Simulation summary

At the r²SCAN level, GaSb (F-43m) with S on 3.12% of the Sb sites (5.5×10²⁰ cm⁻³) (periodic array of neutral dopants, at the undoped r2SCAN+rVV10 lattice, no spin-orbit coupling) (remark: not checked against measurements) shows an electron Fermi energy (E_F − E_c) from the unperturbed host band structure at the same carrier concentration of 0.544 eV and a rigid-band DOS at E_F of the host at the same n-type carrier concentration of 3e+21 per eV per cm³.

At the r²SCAN level, layered hexagonal phase of ZnO with gallium on 8.33% of the cation sites and a compensating cation-vacancy concentration of 4.17% of those sites, constrained to stay flat (cell and ions relaxed to zero stress, single Zn42Ga4O48 SQS cell) (remark: not checked against measurements) shows an E − E_wz of 93.0 meV per formula unit.

At the LAK on r2SCAN geometries level, an O atom (neighbours Ga at 1.84 Å (which has 4 O), Zn at 1.94 Å (4 O), In at 2.05 Å (3 O); 3.66 Å from the defect) at an O vacancy holding one H (charge 0; as H on metal; the missing O was bonded to 2 In and 2 Zn; nearest metals Zn at 1.8 Å, Zn at 2.0 Å, Ga at 3.3 Å, In at 3.3 Å and In at 3.4 Å) in low-density amorphous InGaZnO4 (5.24 g/cm³) (remark: not checked against measurements; a learned potential made the glass; it may ionize in a larger cell; this form is never the stable one in HSE06) shows an isotropic ¹⁷O hyperfine constant a_iso of -78.0 MHz, a ¹⁷O hyperfine coupling A_xx (smallest-magnitude principal value) of -62.0 MHz, a ¹⁷O HFC tensor principal value of intermediate magnitude of -63.0 MHz and an oxygen-17 principal hyperfine parameter A of largest magnitude of -109 MHz.

At the r2SCAN+rVV10 level, a surface Ga atom (bonded to 2 O and 2 F, and to Cl of the adsorbate; 1.2 Å below the adsorbate-free surface's top heavy atom) beside reacted HfCl4 (split into Cl3Hf (on F and Ga) and Cl (on Ga)) on fluorinated β-Ga2O3(010) with 2.9 terminal and 8.7 bridging F per nm² (adsorbed at a surface density of 0.73 × 10¹⁴ per cm²) (remark: the surface is metastable, as it has a lower form; other products may be lower) shows a minimum bond distance r_min(Ga–O) of 1.84 Å, a distance from Ga to its farthest bonded O neighbor of 1.87 Å, a minimum bond distance r_min(Ga–F) of 1.98 Å, a distance from Ga to its farthest bonded F neighbor of 2.03 Å and a length of the Ga-Cl bond to the adsorbed species of 2.21 Å.

At the HSE level, V_O near the GeO2/Ge(110) interface (interface 1, depth 2.0 Å into a-GeO2, 2 germanium neighbors) (remark: one site in one model; shallow levels aren't counted) shows a stable defect charge state q from VBM to CBM of Ge of 0.00 e.

According to rev-vdW-DF2, the reaction Ti(CH3)2Cp2* → Ti(CH3)2(Cp)* + (Cp)* on Si-terminated C49-TiSi2(021) (axes a < c < b) (remark: this method puts whole depositions too far uphill) has a reaction energy for separately adsorbed reactants and products of -0.01 eV.

At the HSE level, O vacancy with added S near the amorphous SiO2/amorphous InGaZnO4 interface (at a depth of 0.8 Å in amorphous InGaZnO4 from interface 1) (remark: one site in one model; the passivant doesn't stay bonded at the defect; its depth differs with its charge; this method missed its lab check) shows an a_iso (33S, atom with the most spin, q = +5) of 41.5 MHz.

According to DFT-LDA, Sn-substituted Pca2₁ ZrO2, 6.25% of cation sites ((001) film, 0% biaxial strain, Zr30Sn2O64 SQS cell, homogeneous polarization switching via the tetragonal phase) (remark: the same calculation in r2SCAN+rVV10 missed its lab check; real films switch at far lower fields) has an intrinsic switching field from the maximum slope of the energy path, forward of 9.5 MV/cm and an intrinsic coercive field for backward switching, from the steepest slope of the energy path of 10.4 MV/cm.